DFT results

crystal & space group & theory & Ti-3d N(E_F) per eV per Ti atom & Ir-5d N(E_F) per eV per Ir atom & Pt-5d N(E_F) per eV per Pt atom \\
\hline
orthorhombic Ti2IrPt & Cmmm & r²SCAN & 0.98 & 0.25 & 0.21 \\